{"formula": "BaFeCoAs2", "sg": "I-4m2", "xc": "DFT-r2SCAN", "largest atomic moment [μB]": 2.88, "magnetisation [T]": 0.00, "size of the spin polarisation at Fermi level [%]": 0.00}
{"formula": "monoclinic magnesium ruthenium oxide Mg3RuO5", "sg": "No. 12", "xc": "DFT-r2SCAN", "largest atomic moment [μB]": 1.21, "magnetisation [T]": 0.00, "lead of parallel spins over the best other order [meV per magnetic atom]": -5}
{"formula": "Sr2CoSe4", "sg": "P21/c", "xc": "DFT-r2SCAN", "remark": "the magnetic order is undecided", "largest atomic moment [μB]": 1.28, "magnetisation [T]": 0.07, "size of the spin polarisation at Fermi level [%]": 100, "lead of parallel spins over the best other order [meV per magnetic atom]": 0.0}
{"formula": "monoclinic magnesium chromium arsenide Mg5CrAs4", "sg": "No. 11", "xc": "r2SCAN+rVV10", "remark": "the magnetic order is undecided", "largest atomic moment [μB]": 3.22, "magnetisation [T]": 0.00, "size of the spin polarisation at Fermi level [%]": 0.00}
{"formula": "monoclinic manganese tin vanadium oxide MnSnVO6", "sg": "No. 14", "xc": "r2SCAN+U+rVV10", "remark": "the magnetic order is undecided", "largest atomic moment [μB]": 4.01, "magnetisation [T]": 0.00, "lead of parallel spins over the best other order [meV per magnetic atom]": 0.0}
{"formula": "monoclinic chromium vanadium oxide Cr2VO5", "sg": "No. 9", "xc": "r2SCAN+U", "remark": "the magnetic order is undecided", "largest atomic moment [μB]": 2.44, "lead of parallel spins over the best other order [meV per magnetic atom]": 0.0}
{"formula": "hexagonal copper zirconium oxide Cu3ZrO5", "sg": "No. 194", "xc": "DFT-r2SCAN", "remark": "the magnetic order is undecided", "largest atomic moment [μB]": 0.06, "magnetisation [T]": 0.02, "size of the spin polarisation at Fermi level [%]": 20, "lead of parallel spins over the best other order [meV per magnetic atom]": 1}
{"formula": "monoclinic dysprosium nickel platinum oxide DyNiPtO4", "sg": "No. 15", "xc": "r2SCAN+U", "remark": "4f moments left out; the magnetic order is undecided", "largest atomic moment [μB]": 1.52, "magnetisation [T]": 0.00, "size of the spin polarisation at Fermi level [%]": 0.00, "lead of parallel spins over the best other order [meV per magnetic atom]": -1}